| formula | space group | system | method | remark | result |
|---|---|---|---|---|---|
| monoclinic AlGeSe | C2/m, #12 | - | r2SCAN+rVV10 | - | volume 24.2 Å³/atom |
| Cs2YbCl4 | I4/mmm | (100) surface, 10.6 Å film | r²SCAN | - | calculated band gap 0.76 eV |
| B5N3P2 | Imm2 | neutral B-on-P antisite, 70-atom cell | SCAN0 | - | calculated widest gap near the Fermi level 1.876 eV; calculated gap between filled and empty levels 1.876 eV |
| cubic Cu3AsS4 | P-43m, #215 | gallium at the copper position, substitution level 1/12 | M06-SX | - | density of states within about 0.4 eV of the Fermi level 0.157 states/eV per atom |
| orthorhombic La4NP2Sb | Cmcm, #63 | - | r²SCAN | doubtful: it includes the strain energy of another functional's geometry | energy of formation -1.65 eV/atom |
| hexagonal Sc6Zr2Ag | P-62m, #189 | - | PBEsol | - | elastic constant C33 117.5 GPa; elastic constant C44 33.92 GPa; Poisson's ratio (Hill average) 0.295; longitudinal speed of sound in a polycrystal 5.024 km/s; transverse speed of sound in a polycrystal 2.710 km/s; elastic Debye temperature 320.4 K |
| Sc2Ni2In | - | (100) film, about 7 Å thick (on the ordered crystal's own axes), with Fe for the outermost Ni | r²SCAN | - | density of states within about 0.2 eV of the Fermi level 0.750 states/eV per atom; spin polarisation near the Fermi level -31.66 %; largest spin moment on one atom 2.697 μB |
| monoclinic TcCl3 | C2/m, #12 | neutral vacancy on the chlorine sublattice (site 2 of 2), Cl-rich limit, 32-atom supercell | r2SCAN+rVV10 | - | defect formation energy 3.10 eV |